DFT results

## Zr₃TaC₂N₂ in R-3m
DFT-HSE06 results
mean density of states in a window of roughly ±0.4 eV centred on E_F: 0.258 states/eV per atom

## GdNiAl in P-62m, (10-10) surface, 5.9 Å film
HISS results
net magnetization: 2.45 Bohr magnetons per atom

## TiP₂S₆ in R3, two-dimensional crystal, 2-layer
HSE06+D3 results
average electron effective mass: 1.92 m₀

## Nb₂CrFe₃ in R-3m, Cu-for-Cr substitution (Cu(Cr)), 1 out of 4
DFT-PBEsol results
cell parameter a: 4.781 angstrom
c lattice constant: 11.53 angstrom
average bond length at the dopant site (6 nearest neighbors): 2.413 angstrom
per-atom volume change ΔV/V_0: 0.867 %